DFT results

Crystal, Space group, Theory, Result
zinc(II) sulfide, P3m1, r2SCAN, stiffness matrix element C11 132 GPa; stiffness matrix element C12 57.9 GPa; stiffness matrix element C13 45.2 GPa; stiffness matrix element C33 147 GPa; stiffness matrix element C44 30.8 GPa; stiffness matrix element C14 -8.0 GPa
Pd6BBi2, Fm-3m, r2SCAN, stiffness matrix element C11 158 GPa; stiffness matrix element C12 119 GPa; stiffness matrix element C44 19.4 GPa
BaMg3Al2 intermetallic, C2/m, r2SCAN, stiffness matrix element C44 25.3 GPa; stiffness matrix element C55 28.5 GPa; stiffness matrix element C66 32.7 GPa; stiffness matrix element C15 -7.6 GPa; stiffness matrix element C25 1.1 GPa; stiffness matrix element C35 3.7 GPa
copper palladium fluoride (CuPdF4), Pc, r2SCAN, stiffness matrix element C44 40.7 GPa; stiffness matrix element C55 29.2 GPa; stiffness matrix element C66 30.8 GPa; stiffness matrix element C15 17.8 GPa; stiffness matrix element C25 1.4 GPa; stiffness matrix element C35 4.8 GPa
Ba3Zn4Ge4, Immm, r2SCAN, stiffness matrix element C11 116 GPa; stiffness matrix element C12 25.3 GPa; stiffness matrix element C13 30.5 GPa; stiffness matrix element C22 74.1 GPa; stiffness matrix element C23 31.0 GPa; stiffness matrix element C33 99.2 GPa
SrYPd2In4, Amm2, r2SCAN, stiffness matrix element C11 96.8 GPa; stiffness matrix element C12 71.3 GPa; stiffness matrix element C13 49.5 GPa; stiffness matrix element C22 119 GPa; stiffness matrix element C23 53.1 GPa; stiffness matrix element C33 96.4 GPa
Fe3B7O14, Cc, r2SCAN+U, stiffness matrix element C44 92.2 GPa; stiffness matrix element C55 91.1 GPa; stiffness matrix element C66 107 GPa; stiffness matrix element C15 7.7 GPa; stiffness matrix element C25 -6.2 GPa; stiffness matrix element C35 1.7 GPa
C2H2ClN3, Pca21, r2SCAN+rVV10, stiffness matrix element C44 2.9 GPa; stiffness matrix element C55 16.1 GPa; stiffness matrix element C66 5.6 GPa